Calculated properties

HgTe [P6422] | DFT (PBE) (remark: doubtful) | density of states N(E) averaged over approximately E_F ± 0.2 eV: 0.041 states/eV per atom
W3Mo5 [Cmm2], +1.2% uniaxial strain along [100] | DFT (PBEsol) | density of states N(E) averaged over approximately E_F ± 0.2 eV: 0.595 states/eV per atom | E(ε) − E(0): 2.428 meV/atom | uniaxial normal stress (compression negative): 4.448 GPa